According to TM, Mg2Zn2S3Te (R3m) (+1.5% biaxial strain in the (0001) plane) has a theoretical min. direct gap of 0.545 eV.